HSE06 run on Ag3Te (space group Pm-3m) finished: computed band gap = 0.00 eV
PBEsol run on PtCoF6 (space group R-3), (10-10) biaxial strain, ε∥ = +1.6%, ε⊥ = 0 (remark: without LO-TO splitting) finished: highest Γ-point phonon frequency = 542 1/cm